Within PBEsol, NiCo3Ca4O4 in Fmmm, #69 is found to have a mean bond length at the Co site for 2-fold coordination of 1.776 angstrom.